DFT results

r2SCAN with HSE06 band edges run on NaHf2(AsO4)3 (R-3c), Pr on Na's site (remark: 4f levels left out) finished: trap level Et − Ev (0/+2) = 3.50 eV, trap depth Ec − Et (0/+2) = 2.70 eV, trap level Et − Ev (−2/0) = 4.09 eV, trap depth Ec − Et (−2/0) = 2.10 eV
DD-RSH-CAM run on lithium aluminum fluoride Li3AlF6 (Pna2_1), interstitial F finished: trap level Et − Ev (0/+1) = 3.24 eV, trap depth Ec − Et (0/+1) = 12.32 eV, trap level Et − Ev (−1/0) = 6.00 eV, trap depth Ec − Et (−1/0) = 9.57 eV
HSE06 run on AuAsOS (P2_1), O monovacancy, 2a site at (0.08, -0.08, 0.47) (remark: further charges may be stable) finished: trap level Et − Ev (+1/+2) = 0.30 eV, trap depth Ec − Et (+1/+2) = 2.57 eV, trap level Et − Ev (0/+1) = 0.56 eV, trap depth Ec − Et (0/+1) = 2.31 eV
r2SCAN+rVV10 with HSE06 band edges run on cadmium sulfide CdS (P6_3mc), substitutional Li impurity at the Cd site, Wyckoff site 2b, x = 1/3, y = 2/3, z = 0.25 (remark: further charges may be stable) finished: trap level Et − Ev (−1/+1) = 0.22 eV, trap depth Ec − Et (−1/+1) = 1.96 eV